{"formula": "K6CdP2Te", "sg": "R-3m", "xc": "HSE06 under pressure (with r2SCAN's cells and pressures)", "HSE06 minimum direct gap deformation potential dE_g^dir/d ln V [eV]": -2.76}
{"formula": "CoRhS3", "sg": "R-3", "xc": "HSE06 under pressure (with r2SCAN's cells and pressures)", "HSE06 minimum direct gap deformation potential dE_g^dir/d ln V [eV]": 0.96}